| formula | space group | system | method | result |
|---|---|---|---|---|
| Ca2Ni3O8 | C2/m | (110) surface, 10.0 Å film | HSEsol | calculated band gap 1.96 eV |
| RuCo3CuAl3 | P4mm, no. 99 | V_Al (q = 0) defect (next to 5 Al, 5 Co and 4 Ru), 32 atoms/cell | SOGGA | DOS near E_F (about ±0.4 eV) 0.821 states/eV per atom; near-E_F spin polarization -37.35 %; total magnetic moment per cell 12.87 μB; maximum site-projected spin moment 1.696 μB |